{"formula": "isolated slab with 2 metal-atom layers built from bulk ferroelectric Pca21 HfO2 in the (001) orientation", "case": "polar axis [001], adsorbed F⁻ on the + face and O → F on the − face, 1 each per 26 Å², faces named by the polarization before relaxation", "xc": "r²SCAN+rVV10", "remark": "not checked against measurements; the film left that phase as it relaxed, and what it became depends on the search", "mean bond length of F bound to 1 cation (at the polarization's positive face) [Å]": 1.90, "mean Bader charge of F bound to 1 cation (at the polarization's positive face) [e]": -0.69, "average bond length of 2-fold coordinated O at the positive polar surface [Å]": 1.95, "average net atomic charge (Bader) of oxygen with 2 cation neighbors at the polarization's positive face [e]": -1.20, "average bond length of 3-fold coordinated O at the positive polar surface [Å]": 2.15, "average net atomic charge (Bader) of oxygen with 3 cation neighbors at the polarization's positive face [e]": -1.26}
{"formula": "slab model of the monoclinic Hf0.5Zr0.5O2 (011) surface (P21/c, free-standing, 8 cation layers)", "case": "hafnium planes alternating with zirconium planes, each surface having 1 oxygen atom(s) per 38 Å² cell replaced with 2 fluorine atoms apiece", "xc": "r²SCAN+rVV10", "remark": "not checked against measurements", "mean bond length of F bound to 1 cation (at the face with the lower vacuum level) [Å]": 1.90, "mean Bader charge of F bound to 1 cation (at the face with the lower vacuum level) [e]": -0.69, "average metal–fluorine bond distance for F bonded to 2 cations on the side with the lower vacuum level [Å]": 2.14, "mean Bader partial charge of F with cation coordination number 2 at the lower-vacuum-level termination [e]": -0.76, "average metal–oxygen bond distance for O bonded to 3 cations on the side with the lower vacuum level [Å]": 2.10, "mean Bader partial charge of O with cation coordination number 3 at the lower-vacuum-level termination [e]": -1.31}